With r2SCAN meta-GGA, we obtain for As7Ga2In5 [I-4m2] a lattice parameter a of 4.227 Å, a cell parameter along the c axis of 41.99 Å, a crystal density of 5.481 g/cm3 and a mean nearest-neighbor separation of 2.573 Å.